1. isolated slab with 8 metal-atom layers built from bulk P21/c Hf0.5Zr0.5O2 in the (101) orientation, Hf and Zr in alternate planes, with 3 H2O taken up on each face per 41 Å² cell: one-shot HSE06 on r2SCAN+rVV10 orbitals and geometries (remark: not checked against measurements; sensitive to the arrangement of H) Δ(E_vac − E_VBM) relative to the bare film (bulk VBM, mean of the two faces) -0.13 eV
2. free-standing (011) slab of polar orthorhombic (Pca21) ZrO2 with 8 cation layers, polar axis c, at -3% biaxial strain, with 1 × (OH⁻ added on the positive face and H⁺ added on the negative face) per 36 Å² cell: HSE06 on r2SCAN+rVV10 geometries (remark: not checked against measurements; the bare film is only metastable; it may have no barrier to the lower form; sensitive to the arrangement of H; only metastable) Δ(E_vac − E_VBM) relative to the bare film (bulk VBM, mean of the two faces) -0.36 eV
3. a free-standing (101) film of 8 cation layers cut from non-polar orthorhombic (Pbcn) HfO2, indexed on a 4.9 × 5.7 × 5.2 Å cell, with 3 H2O taken up on each face per 41 Å² cell: r2SCAN+rVV10 (remark: not checked against measurements; the bare film is only metastable; sensitive to the arrangement of H) Δ(E_vac − E_VBM) relative to the bare film (bulk VBM, mean of the two faces) -0.32 eV